Relaxed structures from a DFT study of Mg on Ga's site next to Zn on Ga's site in GaP (F-43m)

They can include metastable forms, forms that only their symmetry keeps from distorting, and reference structures, such as a clean host or a free molecule. Many lattices were held, and may come from another functional. Learned potentials proposed many of the starting structures, and made any amorphous part.

A supercell with the defect (106 Ga, 1 Mg, 108 P and 1 Zn atoms, charge -1, net moment 1 μB), relaxed in HSE06:
216
Lattice="0 0 16.3558 0 16.3559 0 -16.3559 0 0" pbc="T T T"
Ga -10.912 -0.001 0.004
Ga -5.439 0.023 0.004
Mg -0.044 0.011 0.045
Ga -13.633 2.73 0.033
Ga -8.177 2.726 -0.001
Ga -0.006 5.441 0.007
Ga -10.898 5.457 0.002
Ga -13.631 8.176 0.002
Ga -2.728 8.173 -0.001
Ga -10.896 10.896 0.001
Ga 0 10.904 0
Ga -8.175 13.634 0.002
Ga -2.735 13.599 -0.001
P -4.093 1.378 1.35
P -14.952 1.418 1.44
P -9.541 1.362 1.363
P -12.252 4.105 1.368
P -6.826 4.1 1.361
P -1.365 4.078 1.366
P -14.992 6.812 1.364
P -9.541 6.821 1.365
P -4.091 6.813 1.364
P -12.263 9.537 1.364
P -6.824 9.532 1.364
P -1.363 9.536 1.362
P -4.113 12.236 1.36
P -14.982 12.253 1.363
P -9.541 12.268 1.363
P -12.275 14.994 1.367
P -6.808 14.996 1.358
P -1.477 14.864 1.476
Ga -13.623 0.023 2.743
Ga -8.171 0 2.723
Zn -2.723 0.069 2.726
Ga -10.903 2.725 2.73
Ga -5.442 2.727 2.697
Ga -2.721 5.443 2.722
Ga -13.622 5.459 2.732
Ga -8.181 5.455 2.725
Ga -10.901 8.181 2.728
Ga -5.452 8.174 2.725
Ga 0.001 8.174 2.728
Ga -13.627 10.899 2.727
Ga -8.179 10.904 2.723
Ga -2.726 10.9 2.726
Ga -10.909 13.635 2.722
Ga -5.444 13.633 2.725
Ga -0.004 13.598 2.737
Ga -16.334 2.749 2.767
P -12.247 1.364 4.113
P -6.804 1.365 4.08
P -1.35 1.38 4.095
P -14.979 4.125 4.117
P -9.536 4.089 4.092
P -4.086 4.083 4.087
P -12.258 6.82 4.095
P -6.815 6.814 4.091
P -1.363 6.814 4.092
P -14.988 9.535 4.093
P -9.54 9.543 4.091
P -4.091 9.536 4.091
P -1.362 12.236 4.114
P -12.267 12.268 4.09
P -6.816 12.263 4.085
P -14.998 14.993 4.087
P -9.538 14.994 4.088
P -4.075 14.972 4.074
Ga -0.005 0.023 5.44
Ga -8.169 2.722 5.447
Ga -2.696 2.729 5.445
Ga -5.445 5.446 5.446
Ga -5.45 10.907 5.449
Ga -13.638 13.637 5.447
Ga -8.173 13.633 5.446
Ga -2.728 13.633 5.444
Ga -5.428 16.352 5.429
Ga -10.893 0.001 5.462
Ga -13.628 2.73 5.457
Ga -10.899 5.45 5.454
Ga -16.351 5.467 5.469
Ga -13.624 8.178 5.457
Ga -8.176 8.179 5.451
Ga -2.725 8.175 5.453
Ga -16.352 10.887 5.466
Ga -10.903 10.909 5.451
P -14.985 1.363 6.822
P -9.533 1.365 6.819
P -4.08 1.366 6.805
P -12.261 4.091 6.821
P -6.812 4.088 6.812
P -1.36 4.102 6.827
P -14.986 6.824 6.828
P -9.538 6.816 6.816
P -4.091 6.814 6.815
P -12.262 9.545 6.817
P -6.814 9.543 6.814
P -1.365 9.532 6.824
P -14.991 12.266 6.817
P -9.537 12.27 6.813
P -4.087 12.262 6.817
P -12.266 14.992 6.816
P -6.806 14.994 6.806
P -1.359 14.995 6.808
Ga -13.628 0.001 8.181
Ga -8.172 0.002 8.172
Ga -2.723 0 8.171
Ga -16.354 2.726 8.178
Ga -10.902 2.725 8.181
Ga -5.447 2.722 8.169
Ga -13.628 5.45 8.183
Ga -8.176 5.45 8.176
Ga -2.726 5.456 8.183
Ga -16.354 8.178 8.184
Ga -10.903 8.178 8.179
Ga -5.451 8.179 8.176
Ga -13.628 10.907 8.179
Ga -8.176 10.907 8.176
Ga -2.725 10.904 8.18
Ga -10.904 13.631 8.175
Ga -5.447 13.632 8.173
Ga -0.003 13.634 8.174
P -12.266 1.363 9.546
P -6.819 1.365 9.533
P -1.363 1.362 9.541
P -14.991 4.088 9.546
P -9.541 4.09 9.542
P -4.091 4.088 9.537
P -12.265 6.815 9.544
P -6.816 6.816 9.538
P -1.364 6.822 9.541
P -14.989 9.538 9.539
P -9.54 9.543 9.54
P -4.091 9.542 9.54
P -12.264 12.268 9.541
P -6.814 12.269 9.538
P -1.363 12.268 9.54
P -14.994 14.993 9.542
P -9.536 14.991 9.536
P -4.088 14.993 9.538
Ga -10.901 0 10.901
Ga -5.461 0.001 10.893
Ga -0.004 -0.001 10.911
Ga -13.637 2.719 10.914
Ga -8.181 2.725 10.903
Ga -2.729 2.725 10.904
Ga -10.907 5.449 10.907
Ga -5.454 5.449 10.9
Ga -0.002 5.458 10.898
Ga -13.63 8.176 10.907
Ga -8.179 8.178 10.902
Ga -2.729 8.179 10.902
Ga -10.904 10.905 10.904
Ga -5.451 10.908 10.903
Ga -0.001 10.896 10.895
Ga -13.631 13.63 10.905
Ga -8.176 13.631 10.904
Ga -2.723 13.635 10.908
P -4.112 1.364 12.248
P -15.001 1.361 12.28
P -9.546 1.363 12.266
P -12.271 4.086 12.271
P -6.821 4.09 12.262
P -1.367 4.105 12.251
P -14.992 6.813 12.268
P -9.544 6.814 12.265
P -4.094 6.819 12.258
P -12.266 9.54 12.266
P -6.817 9.543 12.262
P -1.363 9.536 12.262
P -14.993 12.249 12.25
P -9.541 12.268 12.264
P -4.091 12.268 12.267
P -12.262 14.993 12.262
P -6.817 14.992 12.266
P -1.367 14.993 12.274
Ga -8.182 0.001 13.628
Ga -2.741 0.023 13.623
Ga -10.915 2.718 13.638
Ga -5.456 2.73 13.628
Ga -0.033 2.73 13.631
Ga -13.639 5.443 13.639
Ga -8.183 5.448 13.628
Ga -2.732 5.457 13.622
Ga -10.907 8.176 13.63
Ga -5.457 8.176 13.624
Ga -0.002 8.175 13.631
Ga -13.629 10.904 13.629
Ga -8.179 10.906 13.628
Ga -2.728 10.897 13.625
Ga -16.341 13.619 13.62
Ga -10.906 13.63 13.632
Ga -5.447 13.636 13.636
Ga -13.643 16.336 13.642
P -12.281 1.36 15.002
P -6.821 1.363 14.985
P -1.437 1.417 14.951
P -14.999 4.079 14.998
P -9.546 4.087 14.992
P -4.115 4.123 14.98
P -12.269 6.813 14.993
P -6.828 6.822 14.986
P -1.363 6.812 14.992
P -14.992 9.538 14.992
P -9.539 9.537 14.989
P -4.094 9.533 14.987
P -12.251 12.249 14.993
P -6.818 12.265 14.99
P -1.363 12.251 14.979
P -14.972 14.933 14.97
P -9.543 14.994 14.994
P -4.087 14.993 14.996
Ga -2.765 2.747 16.335
Ga -5.465 10.887 16.35
Ga -13.623 13.62 16.341
Ga -5.468 5.464 16.351
Ga -8.183 8.177 16.353
